Formula & Functional & Remark & Reaction enthalpy at 298 K [eV] \\
\hline
reaction Ir(CH2CHCH2)(CO)3(g) + 1/4 O2(g) → Ir(s) + CH2CCH2(g) + 3 CO(g) + 1/2 H2O(g) & ωB97M(2) with measured sublimation enthalpies & the same calculation in ωB97M-V missed its lab check & 1.99 \\
reaction W((CH3)3CN)2(N(CH3)2)2(g) + 12 H2O(g) → W(s) + 12 CO(g) + 27 H2(g) + 2 N2(g) & ωB97M(2) with measured sublimation enthalpies & the same calculation in ωB97M-V missed its lab check & 19.01 \\
the reaction PtF6(g) + 3 (CH3)3CNH2(g) → Pt(s) + 3 CH3C(CH2)NH2(g) + 3/2 C2H4(g) + 6 HF(g) & ωB97M(2) with measured sublimation enthalpies & the same calculation in ωB97M-V missed its lab check & -5.46 \\
reaction Ru(CH3)Cp(CO)2(g) + 8 CH3CH(CH3)OH(g) → Ru(s) + 8 CH3C(CH3)O(g) + 2 CO(g) + 6 CH4(g) & CCSD(T) with measured sublimation enthalpies & - & 0.03 \\
reaction Al(CH3)3(g) + 1/3 [CuCl]3(g) → Cu(s) + Al(CH3)2Cl(g) + CH3(g) & ωB97M-V with measured sublimation enthalpies & this method missed its lab check & 0.48 \\
reaction Ru(EtCp)2(g) + AlH(CH3)2(g) → RuAl(s) + 14/3 CH3CCH(g) + 5/12 C2H4(g) + 7/6 CH4(g) & ωB97M-V with measured sublimation enthalpies and rev-vdW-DF2's formation energy of the solid & this method missed its lab check & 5.95 \\
reaction CoCp2(g) + 10 HCOOH(g) → Co(s) + 20 CO(g) + 15 H2(g) & ωB97M(2) with measured sublimation enthalpies & the same calculation in ωB97M-V missed its lab check & 14.72 \\
reaction ScCp2Cl(g) + 19/4 [AlH(CH3)2]2(g) → Al3Sc(s) + 2 AlCp(g) + 7/2 Al(CH3)3(g) + AlCl(g) + 1/2 H2(g) + 17/2 CH4(g) & ωB97M(2) with measured sublimation enthalpies and rev-vdW-DF2's formation energy of the solid & the same calculation in ωB97M-V missed its lab check & 2.28 \\